compound & case & functional & remark & result \\
\hline
W (110), bare & reaction HfCl4 → HfCl3* + Cl* at a full inhibitor layer of benzoic acid (bound by PhCOOH → C7H5O2* + ½ H2; 2.0 per nm²), 1.48 nm² cell & optB88-vdW//r2SCAN+rVV10 & not checked against measurements; the inhibitors move aside, over an unknown barrier & reaction energy (from the separated reactants to the adsorbed products) -0.86 eV \\
Si0.5Ge0.5(100), with OH on each dimer's Si and H on its Ge, on alternate sides of the row & reaction Ge-H* + MoCl5 → Ge-MoCl4* + HCl at a full inhibitor layer of (dimethylamino)trimethylsilane (bound by SiMe3(NMe2) + H* → SiC3H9* + C2H7N; 3.3 per nm²), less one molecule per cell,, 1.22 nm² cell & r2SCAN+rVV10 & not checked against measurements; one random arrangement of the alloy & reaction energy (from the separated reactants to the separated products) -0.12 eV \\